With Boltzmann equation in the hybrid HSE06, we obtain for ordered CdSe0.5S0.5 (P-4m2) (temperature: 300, grain: 1000) an orientationally averaged κph at T = 300 K from the BTE with HSE06 force constants of 11.83 W/(m K), a κL along the lowest-κ direction at 300 K (HSE06, BTE) of 11.62 W/(m K), a lattice thermal conductivity anisotropy ratio κ_max/κ_min at 300 K (BTE, HSE06) of 1.03, a mean frequency-normalised phonon linewidth at 300 K from HSE06 Boltzmann transport of 2.23 %, a κC/(κP + κC) at 300 K (phonon BTE, HSE06) of 0.50 % and a direction-averaged κL for 1000 nm grains at 300 K from the HSE06 phonon BTE of 8.15 W/(m K).
Calculations on Al3 Cs3 O1 S1 Se4 (P-1) (temperature: 300) with Boltzmann equation in the hybrid HSE06 yield an orientationally averaged κph at T = 300 K from the BTE with HSE06 force constants of 0.34 W/(m K), a κL along the lowest-κ direction at 300 K (HSE06, BTE) of 0.15 W/(m K), a lattice thermal conductivity anisotropy ratio κ_max/κ_min at 300 K (BTE, HSE06) of 4.53, a mean frequency-normalised phonon linewidth at 300 K from HSE06 Boltzmann transport of 7.90 % and a κC/(κP + κC) at 300 K (phonon BTE, HSE06) of 46.00 %.
With Boltzmann equation in the hybrid HSE06, we obtain for Sc2O2S (P63/mmc) (temperature: 300, grain: 20) an orientationally averaged κph at T = 300 K from the BTE with HSE06 force constants of 14.62 W/(m K), a κL along the lowest-κ direction at 300 K (HSE06, BTE) of 11.21 W/(m K), a lattice thermal conductivity anisotropy ratio κ_max/κ_min at 300 K (BTE, HSE06) of 1.46, a mean frequency-normalised phonon linewidth at 300 K from HSE06 Boltzmann transport of 1.09 %, a κC/(κP + κC) at 300 K (phonon BTE, HSE06) of 1.95 % and an orientation-averaged phonon thermal conductivity at 300 K for a crystallite size of 20 nm, calculated with the HSE06 hybrid functional of 7 W/(m K).
Calculations on Cs4KSiBiAs2 (P21/m) (temperature: 300) with Boltzmann equation in the hybrid HSE06 yield an orientationally averaged κph at T = 300 K from the BTE with HSE06 force constants of 0.20 W/(m K), a κL along the lowest-κ direction at 300 K (HSE06, BTE) of 0.14 W/(m K), a lattice thermal conductivity anisotropy ratio κ_max/κ_min at 300 K (BTE, HSE06) of 1.86, a mean frequency-normalised phonon linewidth at 300 K from HSE06 Boltzmann transport of 6.70 % and a κC/(κP + κC) at 300 K (phonon BTE, HSE06) of 42.76 %.
Calculations on Al1 Cs1 Hg2 Se4 (P3121) (temperature: 300) with Boltzmann equation in the hybrid HSE06 yield an orientationally averaged κph at T = 300 K from the BTE with HSE06 force constants of 0.36 W/(m K), a κL along the lowest-κ direction at 300 K (HSE06, BTE) of 0.14 W/(m K), a lattice thermal conductivity anisotropy ratio κ_max/κ_min at 300 K (BTE, HSE06) of 3.44, a mean frequency-normalised phonon linewidth at 300 K from HSE06 Boltzmann transport of 4.60 % and a κC/(κP + κC) at 300 K (phonon BTE, HSE06) of 36.00 %.
Calculations on Ag1 Hf1 O6 Sr1 Ta1 (P21) (temperature: 300) with Boltzmann equation in the hybrid HSE06 yield an orientationally averaged κph at T = 300 K from the BTE with HSE06 force constants of 2.38 W/(m K), a κL along the lowest-κ direction at 300 K (HSE06, BTE) of 1.81 W/(m K), a lattice thermal conductivity anisotropy ratio κ_max/κ_min at 300 K (BTE, HSE06) of 1.50, a mean relative phonon linewidth at 300 K (HSE06) of 4.0 % and a κC/(κP + κC) at 300 K (phonon BTE, HSE06) of 27.44 %.
Calculations on potassium cuprate(III) (Pmmm) (temperature: 300) with Boltzmann equation in the hybrid HSE06 yield an orientationally averaged κph at T = 300 K from the BTE with HSE06 force constants of 10.90 W/(m K), a smallest eigenvalue of the HSE06 κl tensor at 300 K of 2.44 W/(m K), a ratio of the largest to the smallest principal lattice thermal conductivity at 300 K calculated with the HSE06 hybrid functional of 11.3, a mean relative phonon linewidth at 300 K (HSE06) of 4.1 % and a κC/(κP + κC) at 300 K (phonon BTE, HSE06) of 2.61 %.
With Boltzmann equation in the hybrid HSE06, we obtain for Na6Ni3Si34 (R-3m) (temperature: 300) (remark: without scattering by electrons; metallic, and in good metals electrons carry most of the heat; the lattice part leaves out scattering by electrons, so may be too high) an orientationally averaged κph at T = 300 K from the BTE with HSE06 force constants of 5.99 W/(m K), a κL along the lowest-κ direction at 300 K (HSE06, BTE) of 5.89 W/(m K) and a lattice thermal conductivity anisotropy ratio κ_max/κ_min at 300 K (BTE, HSE06) of 1.03.
With Boltzmann equation in the hybrid HSE06, we obtain for B1 Cl1 Mg2 N2 (P-6m2) (temperature: 300) an orientationally averaged κph at T = 300 K from the BTE with HSE06 force constants of 9.55 W/(m K), a κL along the lowest-κ direction at 300 K (HSE06, BTE) of 5.47 W/(m K), a lattice thermal conductivity anisotropy ratio κ_max/κ_min at 300 K (BTE, HSE06) of 2.12, a mean frequency-normalised phonon linewidth at 300 K from HSE06 Boltzmann transport of 1.40 % and a κC/(κP + κC) at 300 K (phonon BTE, HSE06) of 2.36 %.
With Boltzmann equation in the hybrid HSE06, we obtain for wurtzite AlN (P63mc) (temperature: 300) an orientationally averaged κph at T = 300 K from the BTE with HSE06 force constants of 333.31 W/(m K), a κL along the lowest-κ direction at 300 K (HSE06, BTE) of 312.17 W/(m K), a lattice thermal conductivity anisotropy ratio κ_max/κ_min at 300 K (BTE, HSE06) of 1.10, a mean frequency-normalised phonon linewidth at 300 K from HSE06 Boltzmann transport of 0.19 % and a κC/(κP + κC) at 300 K (phonon BTE, HSE06) of 0.03 %. In the lab, it shows a thermal conductivity of 180 W/(m K) (ceramic, sintered).
With Boltzmann equation in the hybrid HSE06, we obtain for Ga2 La2 O8 Pb1 Sr1 (P21) (temperature: 300) an orientationally averaged κph at T = 300 K from the BTE with HSE06 force constants of 1.13 W/(m K), a κL along the lowest-κ direction at 300 K (HSE06, BTE) of 1.10 W/(m K), a lattice thermal conductivity anisotropy ratio κ_max/κ_min at 300 K (BTE, HSE06) of 1.06, a mean relative phonon linewidth at 300 K (HSE06) of 5.4 % and a κC/(κP + κC) at 300 K (phonon BTE, HSE06) of 43.15 %.
With Boltzmann equation in the hybrid HSE06, we obtain for Tl2Ca2O5 (C2/m) (temperature: 300) an orientationally averaged κph at T = 300 K from the BTE with HSE06 force constants of 2.03 W/(m K), a smallest eigenvalue of the HSE06 κl tensor at 300 K of 1.37 W/(m K), a ratio of the largest to the smallest principal lattice thermal conductivity at 300 K calculated with the HSE06 hybrid functional of 2.1, a mean relative phonon linewidth at 300 K (HSE06) of 5.1 % and a κC/(κP + κC) at 300 K (phonon BTE, HSE06) of 25.60 %.
Calculations on Sr2LaAgHf2Zr2O12 (P1) (temperature: 300) with Boltzmann equation in the hybrid HSE06 yield an orientationally averaged κph at T = 300 K from the BTE with HSE06 force constants of 2.08 W/(m K), a κL along the lowest-κ direction at 300 K (HSE06, BTE) of 1.96 W/(m K), a lattice thermal conductivity anisotropy ratio κ_max/κ_min at 300 K (BTE, HSE06) of 1.16, a mean relative phonon linewidth at 300 K (HSE06) of 3.4 % and a κC/(κP + κC) at 300 K (phonon BTE, HSE06) of 26.73 %.
With Boltzmann equation in the hybrid HSE06, we obtain for rutile hafnium(IV) oxide (temperature: 300) an orientationally averaged κph at T = 300 K from the BTE with HSE06 force constants of 27.78 W/(m K), a smallest eigenvalue of the HSE06 κl tensor at 300 K of 23.5 W/(m K), a lattice thermal conductivity anisotropy ratio κ_max/κ_min at 300 K (BTE, HSE06) of 1.55, a mean frequency-normalised phonon linewidth at 300 K from HSE06 Boltzmann transport of 1.36 % and a κC/(κP + κC) at 300 K (phonon BTE, HSE06) of 0.76 %. Measurements on HfO2 (monoclinic, P21/c) find a thermal conductivity of 1.67 W/(m K) (311 K).
With Boltzmann equation in the hybrid HSE06, we obtain for Be2 Pt1 S3 (P-4m2) (temperature: 300) an orientationally averaged κph at T = 300 K from the BTE with HSE06 force constants of 56.38 W/(m K), a κL along the lowest-κ direction at 300 K (HSE06, BTE) of 15.80 W/(m K), a lattice thermal conductivity anisotropy ratio κ_max/κ_min at 300 K (BTE, HSE06) of 4.85, a mean frequency-normalised phonon linewidth at 300 K from HSE06 Boltzmann transport of 0.30 % and a κC/(κP + κC) at 300 K (phonon BTE, HSE06) of 0.17 %.
Calculations on dialuminium titanium pentaoxide (Cc) (temperature: 300) with Boltzmann equation in the hybrid HSE06 yield an orientationally averaged κph at T = 300 K from the BTE with HSE06 force constants of 11.10 W/(m K), a smallest eigenvalue of the HSE06 κl tensor at 300 K of 10.5 W/(m K), a lattice thermal conductivity anisotropy ratio κ_max/κ_min at 300 K (BTE, HSE06) of 1.10, a mean frequency-normalised phonon linewidth at 300 K from HSE06 Boltzmann transport of 1.23 % and a κC/(κP + κC) at 300 K (phonon BTE, HSE06) of 5.78 %. When Al2TiO5 (tialite, Cmcm) is measured, the thermal conductivity is 2 W/(m K) (ceramic, sintered at 1500 C, density only 2.9-3.0 g/cm3).
With Boltzmann equation in the hybrid HSE06, we obtain for Cu3 O2 Tl1 (C2/m) (temperature: 300) (remark: relaxed again into space group I4/mmm) an orientationally averaged κph at T = 300 K from the BTE with HSE06 force constants of 0.49 W/(m K), a κL along the lowest-κ direction at 300 K (HSE06, BTE) of 0.30 W/(m K), a lattice thermal conductivity anisotropy ratio κ_max/κ_min at 300 K (BTE, HSE06) of 1.91, a mean relative phonon linewidth at 300 K (HSE06) of 4.5 % and a fraction of the lattice thermal conductivity due to wave-like tunneling at 300 K with the HSE06 hybrid functional of 34 %.
With Boltzmann equation in the hybrid HSE06, we obtain for Ca1 K1 O4 V1 (P21/c) (temperature: 300) an orientationally averaged κph at T = 300 K from the BTE with HSE06 force constants of 0.82 W/(m K), a κL along the lowest-κ direction at 300 K (HSE06, BTE) of 0.76 W/(m K), a lattice thermal conductivity anisotropy ratio κ_max/κ_min at 300 K (BTE, HSE06) of 1.22, a mean frequency-normalised phonon linewidth at 300 K from HSE06 Boltzmann transport of 7.42 % and a κC/(κP + κC) at 300 K (phonon BTE, HSE06) of 44.61 %.
With Boltzmann equation in the hybrid HSE06, we obtain for wurtzite aluminium antimonide (temperature: 300) an orientationally averaged κph at T = 300 K from the BTE with HSE06 force constants of 49.08 W/(m K), a κL along the lowest-κ direction at 300 K (HSE06, BTE) of 48.25 W/(m K), a lattice thermal conductivity anisotropy ratio κ_max/κ_min at 300 K (BTE, HSE06) of 1.03, a mean frequency-normalised phonon linewidth at 300 K from HSE06 Boltzmann transport of 0.18 % and a κC/(κP + κC) at 300 K (phonon BTE, HSE06) of 0.05 %. In the lab, AlSb (zincblende, F-43m) shows a thermal conductivity of 0.56 W/(cm K) (300 K).
Calculations on chalcopyrite-type LiPN2 (temperature: 300) with Boltzmann equation in the hybrid HSE06 yield an orientationally averaged κph at T = 300 K from the BTE with HSE06 force constants of 43.59 W/(m K), a smallest eigenvalue of the HSE06 κl tensor at 300 K of 42.3 W/(m K), a lattice thermal conductivity anisotropy ratio κ_max/κ_min at 300 K (BTE, HSE06) of 1.09, a mean frequency-normalised phonon linewidth at 300 K from HSE06 Boltzmann transport of 0.52 % and a κC/(κP + κC) at 300 K (phonon BTE, HSE06) of 0.94 %.
With Boltzmann equation in the hybrid HSE06+D3, we obtain for As1 P1 (Cmc21) (temperature: 300) (remark: relaxed again to a c axis 7% shorter than its try's) an orientationally averaged κph at T = 300 K from the BTE with HSE06 force constants of 19.01 W/(m K), a κL along the lowest-κ direction at 300 K (HSE06, BTE) of 4.60 W/(m K), a lattice thermal conductivity anisotropy ratio κ_max/κ_min at 300 K (BTE, HSE06) of 8.14, a mean frequency-normalised phonon linewidth at 300 K from HSE06 Boltzmann transport of 0.38 % and a κC/(κP + κC) at 300 K (phonon BTE, HSE06) of 0.12 %.
With Boltzmann equation in the hybrid HSE06+D3, we obtain for tungsten sulfide selenide (P-6m2) (temperature: 300) (remark: relaxed again to a volume 9% smaller than its try's) an orientationally averaged κph at T = 300 K from the BTE with HSE06 force constants of 78.31 W/(m K), a κL along the lowest-κ direction at 300 K (HSE06, BTE) of 3.73 W/(m K), a lattice thermal conductivity anisotropy ratio κ_max/κ_min at 300 K (BTE, HSE06) of 31.00, a mean frequency-normalised phonon linewidth at 300 K from HSE06 Boltzmann transport of 0.10 % and a κC/(κP + κC) at 300 K (phonon BTE, HSE06) of 0.00 %.
Calculations on Ba3 S6 Sc2 (R-3c) (temperature: 300) with Boltzmann equation in the hybrid HSE06 yield an orientationally averaged κph at T = 300 K from the BTE with HSE06 force constants of 2.09 W/(m K), a κL along the lowest-κ direction at 300 K (HSE06, BTE) of 1.58 W/(m K), a lattice thermal conductivity anisotropy ratio κ_max/κ_min at 300 K (BTE, HSE06) of 1.96, a mean relative phonon linewidth at 300 K (HSE06) of 2.8 % and a fraction of the lattice thermal conductivity due to wave-like tunneling at 300 K with the HSE06 hybrid functional of 15 %.
With Boltzmann equation in the hybrid HSE06, we obtain for ZnGa2GeN4 (I-42m) (temperature: 300, grain: 2) an orientationally averaged κph at T = 300 K from the BTE with HSE06 force constants of 90.10 W/(m K), a κL along the lowest-κ direction at 300 K (HSE06, BTE) of 88.82 W/(m K), a lattice thermal conductivity anisotropy ratio κ_max/κ_min at 300 K (BTE, HSE06) of 1.04, a mean frequency-normalised phonon linewidth at 300 K from HSE06 Boltzmann transport of 0.39 %, a κC/(κP + κC) at 300 K (phonon BTE, HSE06) of 0.20 % and a direction-averaged κL for 2 nm grains at 300 K from the HSE06 phonon BTE of 2.39 W/(m K).